Simulation summary

LiBePdBr₅ (lithium beryllium palladium bromide) [P2₁/m] by r²SCAN → electronic contribution to the dielectric constant 4.03
γ′-V2O5 [Pnma], temperature: 300 by Boltzmann equation in r2SCAN → average lattice thermal conductivity at room temperature from the Boltzmann transport equation with r2SCAN 2.44 W/m-K, lattice thermal conductivity along the least conductive direction at room temperature (r2SCAN) 1.00 W/m-K, κph anisotropy (most conductive over least conductive direction) at room temperature in r2SCAN 3.3, r2SCAN average phonon linewidth-to-frequency ratio at room temperature 5.2 %, relative coherence contribution to the lattice thermal conductivity at room temperature (BTE, r2SCAN) 32 % [lab value: V2O5 (Pmmn): thermal conductivity 4.4 W/(m K) (298 K)]
K₂LiInAs₂ (potassium lithium indium arsenide) [Cmce] by r²SCAN → formation energy from the elements -0.73 eV/atom
BaMo3S3 [P63/m] by r²SCAN → mean atomic volume 20.7 Å3/atom